Simulation summary

Q: What does binary-encounter-Bethe (BEB) theory on Hartree-Fock orbitals with an ωB97M-V threshold give for gaseous Pt(O2CH) (name: (formato)platinum) (remark: not checked against measurements; its ionization threshold is unsure; Hartree-Fock's electronic state may differ from DFT's)?
A: The total electron-impact ionization cross section at 70 eV is 10.7 Å², the total electron-impact ionization cross section at 100 eV is 10.7 Å², the total electron-impact ionization cross section at 200 eV is 9.07 Å², the total electron-impact ionization cross section at 500 eV is 5.62 Å² and the total electron-impact ionization cross section at 1000 eV is 3.48 Å².

Q: What does binary-encounter-Bethe (BEB) theory on Hartree-Fock orbitals with an ωB97M-V threshold give for gaseous GaCl2(PH3) (name: dichloro(phosphine)gallium) (remark: not checked against measurements)?
A: The total electron-impact ionization cross section at 70 eV is 13.8 Å², the total electron-impact ionization cross section at 100 eV is 13.2 Å², the total electron-impact ionization cross section at 200 eV is 10.2 Å², the total electron-impact ionization cross section at 500 eV is 6.01 Å² and the total electron-impact ionization cross section at 1000 eV is 3.68 Å².

Q: What does binary-encounter-Bethe (BEB) theory on Hartree-Fock orbitals with an ωB97M-V threshold give for gaseous AlH3(PMe3) (name: trihydrido(trimethylphosphine)aluminium) (remark: not checked against measurements)?
A: The total electron-impact ionization cross section at 70 eV is 16.7 Å², the total electron-impact ionization cross section at 100 eV is 15.8 Å², the total electron-impact ionization cross section at 200 eV is 11.9 Å², the total electron-impact ionization cross section at 500 eV is 6.75 Å² and the total electron-impact ionization cross section at 1000 eV is 4.03 Å².

Task: estimate the binary-encounter-Bethe (BEB) theory on Hartree-Fock orbitals with an ωB97M-V threshold result for gaseous Si(vinyl)F (name: fluoro(vinyl)silicon) (remark: not checked against measurements).
Answer: total electron-impact ionization cross section at 70 eV 8.68 Å², total electron-impact ionization cross section at 100 eV 8.45 Å², total electron-impact ionization cross section at 200 eV 6.75 Å², total electron-impact ionization cross section at 500 eV 4.00 Å² and total electron-impact ionization cross section at 1000 eV 2.44 Å²

Q: What does binary-encounter-Bethe (BEB) theory on Hartree-Fock orbitals with an ωB97M-V threshold give for gaseous nOctSH (name: 1-octanethiol) (remark: not checked against measurements)?
A: The total electron-impact ionization cross section at 70 eV is 24.7 Å², the total electron-impact ionization cross section at 100 eV is 23.9 Å², the total electron-impact ionization cross section at 200 eV is 18.8 Å², the total electron-impact ionization cross section at 500 eV is 10.9 Å² and the total electron-impact ionization cross section at 1000 eV is 6.58 Å².

Task: estimate the binary-encounter-Bethe (BEB) theory on Hartree-Fock orbitals with an ωB97M-V threshold result for gaseous InCl(NMe2) (name: chloro(dimethylamido)indium) (remark: not checked against measurements).
Answer: total electron-impact ionization cross section at 70 eV 15.0 Å², total electron-impact ionization cross section at 100 eV 14.5 Å², total electron-impact ionization cross section at 200 eV 11.6 Å², total electron-impact ionization cross section at 500 eV 6.93 Å² and total electron-impact ionization cross section at 1000 eV 4.24 Å²

Task: estimate the binary-encounter-Bethe (BEB) theory on Hartree-Fock orbitals with an ωB97M-V threshold result for gaseous SnMe3Br (name: bromotrimethyltin) (remark: not checked against measurements).
Answer: total electron-impact ionization cross section at 70 eV 16.9 Å², total electron-impact ionization cross section at 100 eV 16.0 Å², total electron-impact ionization cross section at 200 eV 12.2 Å², total electron-impact ionization cross section at 500 eV 6.89 Å² and total electron-impact ionization cross section at 1000 eV 4.12 Å²

Q: What does binary-encounter-Bethe (BEB) theory on Hartree-Fock orbitals with an ωB97M-V threshold give for gaseous CrOCl (name: chlorooxochromium) (remark: not checked against measurements; its ionization threshold is unsure; Hartree-Fock's electronic state may differ from DFT's)?
A: The total electron-impact ionization cross section at 70 eV is 7.34 Å², the total electron-impact ionization cross section at 100 eV is 7.35 Å², the total electron-impact ionization cross section at 200 eV is 6.17 Å², the total electron-impact ionization cross section at 500 eV is 3.83 Å² and the total electron-impact ionization cross section at 1000 eV is 2.38 Å².